First-principles data

Pd3CoFe2 in P4/mmm, No. 123
functional: vdW-DF-C09
calculated electronic band gap: 0.00 eV

Cd2Th in P6/mmm, No. 191, (11-20)-oriented surface, thickness t = 12.5 Å
functional: HISS
calculated electronic band gap: 0.00 eV

SnPb5Te6 in C2/m, No. 12
functional: HSE06 hybrid DFT
calculated electronic band gap: 0.93 eV

V2Te3 in R-3, No. 148
functional: AM05
remark: not the ground state
calculated electronic band gap: 0.00 eV

CoLuH3 in Cmcm, No. 63
functional: HSE06 hybrid DFT
calculated electronic band gap: 0.00 eV

Al3PtCo2 in P4/mmm, No. 123, (110)-oriented surface, thickness t = 7.9 Å
functional: HISS
calculated electronic band gap: 0.00 eV

Zr3AlN, (110) film, about 10 Å thick
functional: HISS
calculated electronic band gap: 0.00 eV

LaLi2NaP2 in P-3m1, No. 164, (11-20)-oriented surface, thickness t = 4.3 Å
functional: HSE12
calculated electronic band gap: 2.07 eV

Pb8Te in I4/mmm, No. 139
functional: HSE06 hybrid DFT
calculated electronic band gap: 0.00 eV

RuTa in Cmmm, No. 65, (100)-oriented surface, thickness t = 12.2 Å
functional: HSEsol
calculated electronic band gap: 0.00 eV

Ir3Co in I4/mmm, (100) surface, 5.6 Å film
functional: HSE06 hybrid DFT
calculated electronic band gap: 0.00 eV

Zn2TlCsSb2 in P-3m1, No. 164, (11-20)-oriented surface, thickness t = 9.0 Å
functional: HSE06 hybrid DFT
calculated electronic band gap: 1.18 eV

ordered Cd0.5Hg0.5S in Pna21, No. 33
functional: sX-LDA
calculated electronic band gap: 1.01 eV

Al2GaCu8 in P-1, No. 2, (100)-oriented surface, thickness t = 7.1 Å
functional: HSE06 hybrid DFT
calculated electronic band gap: 0.00 eV

Mo2W3V3 in Immm, No. 71, (010)-oriented surface, thickness t = 4.4 Å
functional: DFT (PBEsol)
calculated electronic band gap: 0.00 eV

Hf6N5 in C2/m, No. 12, (110)-oriented surface, thickness t = 9.1 Å
functional: DFT (PBEsol)
calculated electronic band gap: 0.00 eV

YHOSe in P21/m, No. 11, (100)-oriented surface, thickness t = 15.4 Å
functional: HSE06 hybrid DFT
calculated electronic band gap: 3.14 eV

AgPdSrBa in F-43m, No. 216, (110)-oriented surface, thickness t = 16.2 Å
functional: r2SCAN meta-GGA
calculated electronic band gap: 0.00 eV

InSrBa in F-43m, No. 216, (110)-oriented surface, thickness t = 14.4 Å
functional: HSE03
calculated electronic band gap: 0.00 eV

NiV8 in I4/mmm, No. 139, (100)-oriented surface, thickness t = 17.4 Å
functional: HSE06 hybrid DFT
calculated electronic band gap: 0.00 eV

Mg4Ag6InHg in P2/m
functional: DFT (PBEsol)
calculated electronic band gap: 0.00 eV

Cd2HgTe3 in Imm2
functional: r2SCAN meta-GGA
calculated electronic band gap: 0.58 eV

ZnBa4O in Cmcm, No. 63, (001)-oriented surface, thickness t = 10.7 Å
functional: vdW-DF2
calculated electronic band gap: 0.00 eV

NiPd2 in I4/mmm, No. 139, (100)-oriented surface, thickness t = 5.4 Å
functional: r2SCAN meta-GGA
calculated electronic band gap: 0.00 eV